Simulation summary

NiGe3S8F48 (C2/m) by r²SCAN+rVV10 => calculated band gap E_g 2.57 eV
Ag4Zn3Al2 (P-1) by BEEF-vdW => cell volume per atom 16.8 Å³ per atom
Cu2MnTe3 (P21/m) by r2SCAN meta-GGA => ΔH_f -0.24 eV per atom
Ho4Ni10Al21 (C2/m), H interstitial defect (H_i) by r2SCAN meta-GGA (remark: 4f moments left out) => interstitial hydrogen binding energy 0.03 eV, effective volume of one added hydrogen atom 2.0 Å³, net spin moment change of the simulation cell after inserting one hydrogen atom 0.00 μ_B
Ca5Ge2N6 (110) (C2/c) by r2SCAN meta-GGA => specific surface energy 1.05 J/m²
Sc9In3N2 (P4/mmm) by r²SCAN+rVV10 => ΔH_f -1.03 eV per atom
Mg2SnGeN4 (Pmn21), As interstitial defect (As_i) by r²SCAN, against HSE06's band edges => donor depth below E_c 0.82 eV, acceptor energy level E_A measured from the top of the valence band 2.62 eV, ionisation energy of the defect's deepest level with respect to the closer band edge 1.33 eV
ZnH2C4O4 (C2/c), substitutional Au on the Zn site (Au_Zn) by the study of a defect (r²SCAN, along one configuration coordinate) => full width at half-maximum (FWHM) of the defect-related PL band at 300 K 0.62 eV, defect electron-phonon coupling strength (Huang-Rhys S) 18.3
KCaNb2O6 (Cmmm) by r²SCAN+rVV10 => G-modulus 103 GPa, Young's modulus E 259 GPa
B2 MnNi (110) (Pm-3m) by r2SCAN meta-GGA (remark: on (110), C next to Mn, H to Mn and Ni) => r²SCAN barrier height ΔE‡ for dissociating adsorbed CH4 1.02 eV, r2SCAN E_act for surface dissociation of CH4 (gas-phase initial state) 0.955 eV, E_TS(CH4 dissociation, r²SCAN) 0.95 eV
Sc3Ni4Si4 (Immm) by r2SCAN meta-GGA => net spin moment 0.00 μ_B/atom
SrCu3Sn4O12 (Im-3) by r²SCAN+U => crystallographic density D_x 6.88 g/cm3, E_hull (compound itself excluded from the hull) 10 meV atom⁻¹